Computed values

| Formula | Case | Functional | Remark | Result |
|---|---|---|---|---|
| surface reaction CH3NH_ads → CH3_ads + NH_ads over Ru(10-15) | - | r²SCAN+rVV10//rev-vdW-DF2 | the same calculation in rev-vdW-DF2 missed its lab check | activation energy (Ea) relative to the adsorbed reactant state 1.61 eV |
| amorphous mixed oxide of indium, gallium and zinc in the atomic proportions 1:1:2 | O atom (of a hydroxyl; neighbours Ga at 1.93 Å (which has 4 O), Zn at 2.06 Å (4 O), Zn at 2.23 Å (5 O); H at 0.995 Å; 0.99 Å from the defect) at an O vacancy holding two H (charge +2; as one H on metal and a hydroxyl; the missing O was bonded to 1 In, 1 Ga and 2 Zn; nearest metals In at 2.0 Å, Zn at 2.2 Å, Zn at 2.4 Å, Ga at 2.6 Å and Zn at 3.5 Å) | DFT (r2SCAN) | not checked against measurements; a learned potential made the glass; includes a lasting rearrangement of the glass; without the cell's charged background, about 0.2 eV higher per unit of positive charge; with the core hole its sign may differ | initial-state O 1s binding energy relative to the average for oxygen in the defect-free film 1.27 eV; initial-state O 1s core-level binding energy shift relative to the same atom in the defect-free structure 1.69 eV |